At the rMGGAC level, trigonal SrBiAsO₆ [P312] (+2.4% biaxial strain in the (0001) plane) shows a calculated E_g^dir of 2.454 eV.

At the r²SCAN level, rhombohedral ordered AlP₀.₆As₀.₂Sb₀.₂ [R3m] (on the lattice of Ga5P3AsSb) shows a calculated E_g^dir of 1.169 eV.

According to HISS, rhombohedral RbYSTe [R3m] has a calculated E_g^dir of 3.252 eV, a hole effective mass m_h* harmonically averaged over directions of 0.438 mₑ, a Voigt–Reuss–Hill shear modulus of 23.54 GPa, a modulus of elasticity (Hill average) of 58.46 GPa, a c11 of 74.20 GPa and a c12 of 20.99 GPa.

At the LDA level, B3 AlAs (+0.5% biaxial strain in the (111) plane) shows a calculated E_g^dir of 1.687 eV. As measured, unstrained AlAs (cubic, F-43m) has a smallest direct gap of 2.95 eV.

At the HSE level, rhombohedral HfSH₂ [R3m] shows a calculated E_g^dir of 1.186 eV.

According to r²SCAN, CaY2F8 [C2/m] has a calculated E_g^dir of 7.936 eV.

At the evGW0@r²SCAN level, CsPbBr3 [R-3c] (-1.5% biaxial strain in the (0001) plane) shows a calculated E_g^dir of 3.260 eV.

At the LDA level, trigonal ordered W₀.₇₅Mo₀.₂₅S₁.₂₅Se₀.₇₅ [P3m1] (+0.8% uniaxial strain along [11-20]) shows a calculated E_g^dir of 1.148 eV.

At the r²SCAN level, tetragonal ordered PbSe₀.₂₅Te₀.₇₅ [P4/mmm] (+3% biaxial strain in the (110) plane, other dimensions held) shows a calculated E_g^dir of 0.725 eV.

According to SCAN+rVV10, orthorhombic GeTe₂ [Fdd2] has a calculated E_g^dir of 0.880 eV.

At the RS-DDH level, rhombohedral Sc₂S₃ [R3̄c] shows a calculated E_g^dir of 2.761 eV. Experimentally, Sc2S3 (Fddd) has a band gap of 2.8 eV.

At the r²SCAN level, hexagonal AlB₂N₃ [P6₃mc] (at 12 GPa) shows a calculated E_g^dir of 5.779 eV.

According to GGA-PBEsol, Sc2PbTiO6 [R3] (+3.6% biaxial strain in the (0001) plane) has a calculated E_g^dir of 2.563 eV.

According to evGW0@r²SCAN, orthorhombic Rb₂TlI₃ [Immm] (-0.75% biaxial strain in the (001) plane) has a calculated E_g^dir of 5.677 eV.

According to HSE, Mg5SSeTe3 [R3m] has a calculated E_g^dir of 2.543 eV.

According to PBE0, rhombohedral AuCuF₆ [R3̄] (remark: doubtful) has a calculated E_g^dir of 1.381 eV.

At the MGGAC level, B2Cl3I3 [Pm] (at 1.5 GPa) shows a calculated E_g^dir of 3.858 eV.

At the GFN1-xTB (tight binding) level, zinc-blende SiGe [F-43m] (+1.2% uniaxial strain along [001]) shows a calculated E_g^dir of 1.846 eV.

At the PBE0-1/3 level, trigonal TlCu₃O₂ [P3̄m1] shows a calculated E_g^dir of 3.150 eV.

According to r²SCAN, tetragonal LaBiO₂Cl₂ [P4mm] has a calculated E_g^dir of 3.174 eV.

At the HSE level, monoclinic BaCuBiSe₃ [P2₁/m] shows a calculated E_g^dir of 1.620 eV.

According to HSE, Al7PAs6 [R3m] (on the lattice of Ga7PAs6) has a calculated E_g^dir of 2.882 eV.

At the HSE06+D3(BJ) level, monoclinic AsP₅ [Cm] shows a calculated E_g^dir of 0.741 eV.

At the RS-DDH level, cubic Fr₂PdH₆ [Fm3̄m] (at 3 GPa) shows a calculated E_g^dir of 5.394 eV.